- wurtzite AlN (space group P63mc), Re on Al's site, charge +3, spin 1/2, about Cs symmetry, nucleus: Al with 4 N at 1.86 to 2.01 Å, 3.23 Å from the atom with the most spin: r2SCAN on HSE06 geometries (remark: the isotropic part lacks core polarization) isotropic ²⁷Al hyperfine coupling a 19.4 MHz, axial ²⁷Al hyperfine coupling b (A∥ = a + 2b) 3.22 MHz